Compound	Space group	Case	Theory	Remark	Electron effective mass [m_0]	experiment
Mg2TiGeO6	R3	uniaxial [0001] strain of +1.6%	PBEsol	-	1.35	-
beta-Si3N4	P63/m	-	GFN1-xTB (tight binding)	-	1.26	Si3N4 (amorphous): electron mass 0.5 m_e (film, approximate value)
orthorhombic SiSe2	Ibam	-1.5% biaxial strain in the (001) plane	rev-vdW-DF2	-	0.54	-
rock-salt zinc oxide	Fm-3m	-	WC	-	0.17	ZnO (hexagonal (C6v), P63mc): electron mass 0.28 m_e (single crystal)
zinc selenite	Pbca	uniaxial [100] strain of +2.25%	PBEsol	doubtful: the k-points may have missed a band edge, or a crossing of bands	1.08	-
Pb2ZrTiO6	Amm2	-	mBJ	doubtful	1.20	-
GeSi9	Imm2	-	PBEsol	doubtful	0.25	-
Lu4Ti3O12	R-3	-1% (0001) biaxial strain	optB88-vdW	-	1.47	-
Al3PAs2	P3m1	-	RPBE	-	0.34	-
Lu2YSc3O9	P3m1	-	MS2	-	1.38	-
Al2TeSe	R3m	-	r²SCAN+D3(BJ)	-	0.39	-
WMoSSe3	P3m1	-2.25% (0001) biaxial strain	GFN1-xTB (tight binding)	-	0.66	-